According to DD-PBE0 on HSE06 geometries, F on O's site next to Y on Ge's site in α-quartz GeO2 (P3121) (charge +1, spin 1/2, about C1 symmetry, nucleus: Ge with 4 O at 1.73 to 1.80 Å, 1.8 Å from the atom with the most spin) has a germanium-73 quadrupole coupling constant (QCC) of -20.5 MHz and an atomic spin population (Voronoi partitioning) of -0.008 electrons.